Simulation summary

Calculations on Y<sub>5</sub>BiTe<sub>4</sub> (space group Immm) with r2SCAN+rVV10 yield a volume-normalized absorption cross section of a small nanosphere in water (400–700 nm) of 16 μm²/μm³ and a volume-normalized absorption cross section of a small nanosphere in water (700–1350 nm) of 23 μm²/μm³.
Calculations on CrAl<sub>2</sub> (space group Pnma) with DFT-r2SCAN (remark: metallic, and in good metals electrons carry most of the heat) yield a Pugh's ductility index (B/G) of 1.38, a speed of longitudinal sound waves of 7.05 km s⁻¹, a shear sound velocity of 4.28 km s⁻¹, an average elastic wave velocity v<sub>m</sub> of 4.73 km s⁻¹, a Debye temperature T<sub>D</sub> of 574 K and a κ<sub>min</sub> of 1.4 W/m·K.